Computed values

TiHf2S3Se3 (P3m1) by r2SCAN+rVV10 -> reciprocal of the direction-averaged inverse hole effective mass 0.212 m_e, isotropic shear modulus μ (Hill approximation) 26.14 GPa, aggregate Young's modulus Y (VRH) 63.59 GPa, single-crystal elastic constant C11 137.6 GPa, single-crystal elastic constant C12 28.44 GPa
HfYNO2 (I212121) by mBEEF -> reciprocal of the direction-averaged inverse hole effective mass 0.997 m_e
AlGaSbBi (I212121) by HSE06 hybrid DFT -> reciprocal of the direction-averaged inverse hole effective mass 0.058 m_e, ω_max(Γ) of the simulation cell 306.8 cm-1, enthalpy of mixing ΔH_mix from the P-4m2 end members Ga2SbBi and Al2SbBi 3.851 meV per atom
GaAg2BO4 (I-4) by r2SCAN meta-GGA (remark: doubtful) -> reciprocal of the direction-averaged inverse hole effective mass 3.079 m_e
MgCd3S2Te2 (Pm) by r2SCAN meta-GGA -> reciprocal of the direction-averaged inverse hole effective mass 0.353 m_e
GaAl3Se2S2 (Pm) by r2SCAN meta-GGA -> reciprocal of the direction-averaged inverse hole effective mass 0.573 m_e
AlInLi2Se2S2 (C2) by EV93 -> reciprocal of the direction-averaged inverse hole effective mass 0.720 m_e
Nb2GaAlCa2O10 (C2) by r2SCAN+D3(BJ) -> reciprocal of the direction-averaged inverse hole effective mass 2.479 m_e